Calculated properties

When monoclinic ordered Sc0.6Ga0.4N (space group #12) is calculated with PBEsol, the electron band mass is 0.40 m_e.
We ran PBE on orthorhombic YScIn2N4 (space group #25) and found that its electron band mass is 0.20 m_e.
We ran PBEsol on tetragonal Ba3In2O6 (space group #139) and found that its electron band mass is 0.31 m_e.
We ran r2SCAN+D3(BJ) on monoclinic GeSiAs2O (space group #9) (on the lattice of GeSiSb2O) and found that its electron band mass is 0.58 m_e.
When cubic RbMgLaMoO6 (space group #216) is calculated with PBE, the electron band mass is 1.08 m_e.
When monoclinic GeSi2N4 (space group #6) (-3% uniaxial strain along [001], other dimensions held) is calculated with PBE, the electron band mass is 0.43 m_e.
When monoclinic Na3Li3CdBr8 (space group #12) is calculated with PW91, the electron band mass is 0.40 m_e.
We ran PBEsol on tetragonal HfZr2O6 (space group #139) (at 12 GPa) and found that its electron band mass is 0.75 m_e.
We ran PBE on tetragonal Ba2ZrSnO6 (space group #123) (-1% uniaxial strain along [001]) and found that its electron band mass is 0.32 m_e.
When orthorhombic silicon diselenide (+1.5% biaxial strain in the (100) plane) is calculated with PBEsol+D3(BJ), the electron band mass is 0.71 m_e.
We ran PBE on trigonal ordered Cd0.5Zn0.5S0.5Se0.5 (space group #156) (+3% biaxial strain in the (11-20) plane, other dimensions held) and found that its electron band mass is 0.08 m_e.
We ran PBE on monoclinic ordered LiTa0.5Nb0.5O3 (space group #5) (-2% uniaxial strain along [010]) and found that its electron band mass is 1.53 m_e.
When orthorhombic bismuth antimonate (space group #65) is calculated with PBEsol (remark: doubtful), the electron band mass is 0.37 m_e.
When ZrSi7C8 (space group P3m1) is calculated with GFN1-xTB (tight binding), the electron band mass is 4.38 m_e.
When monoclinic Y2Sc2InN5 (space group #12) is calculated with r²SCAN, the electron band mass is 0.37 m_e.
We ran PBE on trigonal ordered MgS0.125Se0.5Te0.375 (space group #156) and found that its electron band mass is 0.21 m_e.
We ran RPBE on cubic Na6AsPO8 (space group #195) and found that its electron band mass is 0.49 m_e.
When rhombohedral BTO (+1.2% biaxial strain in the (0001) plane) is calculated with LDA, the electron band mass is 0.95 m_e. In experiments on unstrained BaTiO3 (phase not stated), the electron mass is 10 m_e (smallest effective mass, slightly oxygen-deficient).
We ran optB88-vdW on orthorhombic ordered CsSnCl1.5Br1.5 (space group #25) and found that its electron band mass is 0.24 m_e.
We ran PBE on anosovite-type tantalum(V) nitride (+1.6% biaxial strain in the (001) plane) and found that its electron band mass is 0.45 m_e.
We ran WC on tetragonal SnSi2Ge3 (space group #119) (remark: doubtful: the gap is so narrow that the bands may be inverted) and found that its electron band mass is 0.07 m_e.
When orthorhombic Cd2HgF6 (space group #71) (-1% biaxial strain in the (100) plane) is calculated with LDA, the electron band mass is 0.35 m_e.
We ran PBE on Mg2GeSiO6 (space group Cc) (+3.6% uniaxial strain along [010], other dimensions held) and found that its electron band mass is 0.44 m_e.
When rhombohedral Pb7S6Se (space group #160) is calculated with LDA (remark: doubtful: it relaxed to a cell whose proportions differ from the given one's by over 8%), the electron band mass is 0.46 m_e.
We ran PBEsol+D3(BJ) on trigonal GaAl5P3As3 (space group #156) (-2% biaxial strain in the (0001) plane) and found that its electron band mass is 0.31 m_e.
When tetragonal Ba2ZrPbO6 (space group #123) is calculated with r²SCAN, the electron band mass is 0.20 m_e.
When hexagonal lithium nitride (space group #191) is calculated with PBEsol (remark: doubtful), the electron band mass is 0.31 m_e.
When SrLaGaO4 (space group I4mm) (-0.75% biaxial strain in the (110) plane) is calculated with PBEsol, the electron band mass is 0.63 m_e.
When a two-dimensional (2D) nanosheet of indium monoselenide is calculated with r²SCAN, the electron band mass is 0.19 m_e.
We ran LDA on trigonal ordered MgCl1.5Br0.5 (space group #156) and found that its electron band mass is 0.34 m_e.
When 14H-silicon carbide (space group #156) (-1.5% biaxial strain in the (10-10) plane) is calculated with GFN1-xTB (tight binding), the electron band mass is 0.64 m_e. Experiment gives unstrained SiC (phase not stated) an electron mass of 0.6 m_e.
When tetragonal ordered ZnS0.6Te0.4 (space group #119) is calculated with PBEsol+D3(BJ), the electron band mass is 0.13 m_e.